DFT results

tetragonal Th₃O₄Se₂ (I4/mmm)
functional: DFT-r2SCAN
total magnetic moment per atom: 0.00 Bohr magnetons per atom

alpha-Zr₂N₂S
functional: DFT-r2SCAN
total magnetic moment per atom: 0.00 Bohr magnetons per atom

monoclinic SrBa₂TeO₆ (C2/m)
functional: DFT-r2SCAN
total magnetic moment per atom: 0.00 Bohr magnetons per atom

tetragonal LiMgHf₂Sb₂ (lithium magnesium hafnium antimonide) (P4̄m2)
functional: DFT-PBE
volume per atom: 21.2 A^3/atom

trigonal Rb₂CaMgCl₆ (rubidium calcium magnesium chloride) (P3̄m1)
functional: DFT-HSE06
calculated energy gap: 6.31 eV

rhombohedral Bi₂GeTe₄ (R3̄m)
functional: DFT-r2SCAN
total magnetic moment per atom: 0.00 Bohr magnetons per atom

Pt/Ru(0001) at −1% strain, 65 °C, 10000 Pa
functional: our DFT code (PBE)
E_exch with layer 2 (minimum): 0.52 eV
O + H reaction barrier: 0.66 eV
log10 t_clean (t_clean in seconds): -3.24

BeCo2O4 (P63mc)
functional: DFT-r2SCAN
K0: 249 GPa

tetragonal HgBeO₂ (mercury beryllium oxide) (P4₂/mmc)
functional: r2SCAN+rVV10
mass density: 8.42 g/cm³
formation energy with respect to competing phases: 272 meV per atom
atomization energy per atom: 4.05 eV atom⁻¹

Σ5(310) boundary in iridium decorated with sulfur and yttrium
functional: VASP (PBEsol)
grain boundary formation energy: -1.75 J/m2
E_seg: -2.62 eV per solute
embrittlement potency: 1.50 eV per solute

HF in the presence of O=C(O)CC(F)(F)F at 15000 Pa and 230 °C
functional: B3LYP-D3(BJ) saddle energies with OrbMol vibrations in Eyring rates
remark: the pressure is the additive's, beside 1,000 Pa of HF
fractional contribution of the additive to the nitride etch rate: 0.96
log₁₀ of the nitride selectivity S_nitride: 4.49

monoclinic sodium carbonate(110) surface
functional: r2SCAN+rVV10
surface energy γ: 0.60 J/m2